DFT results

Formula; Space group; Method; Result
anti-CdI2-type Ti2O; P-3m1; GGA-PBEsol; net magnetic moment 0.00 μB/atom
2H-tungsten sulfoselenide; No. 186; r²SCAN; formation energy -0.75 eV/atom